First-principles data

| formula | case | theory | remark | result |
|---|---|---|---|---|
| anatase TiO2 supercell of 8 formula units with 2 La substituting for Ti and 2 Cl for O | lowest in energy of the arrangements tried, relaxed to σij = 0, P-1 space group, ideal anatase frame with a ≤ b, one domain, fixed-strain response at 0 K | LDA | the same calculation in r2SCAN+rVV10 missed its lab check; the anatase cell is probably only metastable; the anatase cell is partly reconstructed | differential permittivity along b averaged over fields from −1 to +1 MV/cm 20.6; P(1 MV/cm) − P(0) along b 1.74 μC/cm²; Wst (1 MV/cm, E ∥ b) 0.87 J/cm³ |
| SiH2Cl2(ads) → SiHCl2(ads) + H(ads) on CoSi2(111) (Si termination, Si precoverage 16.1 nm⁻²) | A = 1.12 nm² | harmonic transition-state theory on RPBE//rev-vdW-DF2 | the reactant is unbound in this method, so this means little | log10(k1/s⁻¹), forward step, T = 200 °C 5.2; log10(k1/s⁻¹), forward step, T = 300 °C 6.4; log10(k1/s⁻¹), forward step, T = 400 °C 7.3 |